W3MnB8 in Fmmm was studied in optB88-vdW (remark: not the ground state; doubtful: it includes the strain energy of another functional's geometry), where its energy of mixing from MnB2 and WB2 in the P6/mmm structure equals -4.629 meV/atom.

Within RPA@PBEsol, WMnB4 in Immm (remark: doubtful: it includes the strain energy of another functional's geometry) is found to have an energy of mixing from MnB2 and WB2 in the P6/mmm structure of -10.83 meV/atom.